Q: What does PBE+D3(BJ) give for Y2Bi2Se3Te3 [Cm, no. 8]?
A: The mean layer spacing is 9.910 Å.

Q: What does GGA-PBEsol give for CdPd15Si8 [Cm, no. 8]?
A: The DOS near EF (about ±0.4 eV) is 0.231 states/eV per atom.

Q: What does RPBE give for the YScN2 (010) surface [C2/m, no. 12] (5.0 Å film)?
A: The electron affinity is 2.2 eV.

Task: estimate the HSE06@PBE result for the (110) surface of orthorhombic tridymite (SiO2) [C2221] (13.2 Å film).
Answer: electron affinity 4.4 eV
As measured, SiO2 (phase not stated) has an electron affinity of 0.9 eV.

Task: estimate the r²SCAN result for the (10-10) surface of Ti3Ta3Ru4Cu2 [P-3m1] (7.6 Å film) (remark: doubtful: it includes the strain energy of another functional's geometry).
Answer: γ_surf 2.6 J/m2

Q: What does r²SCAN give for the (110) surface of Hf2TiC3 [I4/mmm] (6.8 Å film)?
A: The electron work function is 4.0 eV.

Task: estimate the r²SCAN+rVV10 result for Sb incorporated on the Si sublattice (SbSi) in CaF2-type NiSi2 (1 in 16).
Answer: substitutional energy 2.0 eV

Q: What does GGA-PBE give for Na4Pd3AuPb4 [C222, no. 21]?
A: The DOS near EF (about ±0.4 eV) is 0.357 states/eV per atom.

Task: estimate the r²SCAN result for the CdHgSSe (11-20) surface [R3m, no. 160] (6.5 Å film).
Answer: average nearest-neighbor distance ⟨dNN⟩ 2.534 Å, slab thickness d between the centres of the outermost atoms 4.775 Å and minimum nearest-neighbour distance 2.466 Å

Task: estimate the r²SCAN result for NaAgCl2 [P4/mmm, no. 123].
Answer: harmonic average of the effective mass of holes over crystal directions 0.685 m_0

Task: estimate the PBE+D3(BJ) result for a 2D sheet of PtPBr [P3m1, no. 156] (2 layers).
Answer: calculated lowest direct band-gap energy E_dir 1.678 eV

Q: What does MACE-MPA-0+D3(BJ) (machine-learned potential) give for Si substituting for Al in In3AlO6 [R3] (1 in 4)?
A: The substitutional energy is 1.2 eV.

Task: estimate the PET-OMat-S (machine-learned potential) result for ZrTi2TaVN5 [Imm2, no. 44].
Answer: E_f -1.4 eV atom⁻¹

Task: estimate the DFT-LDA result for a neutral Au monovacancy (VAu) (next to 4 Cd and 8 Ni) in Ni3Au2Cd3 [Pmmm, no. 47] (32-atom cell, from the pure elements) (remark: doubtful: it includes the strain energy of another functional's geometry).
Answer: formation enthalpy 2.2 eV

Task: estimate the LDA (VWN) result for a 2D sheet of Sb2S3 [R-3m, no. 166] (1 layer).
Answer: calculated band gap Eg 0.7 eV
Experimentally, bulk Sb2S3 (antimonite, Pnma) has a band gap of 1.7 eV.

Q: What does GGA-PBEsol give for a neutral Bi monovacancy (VBi) in Laves phase KBi2 (24-atom cell) (remark: doubtful: the k-mesh, or the interpolation on it, may be too coarse)?
A: The DOS near EF (about ±0.4 eV) is 0.284 states/eV per atom.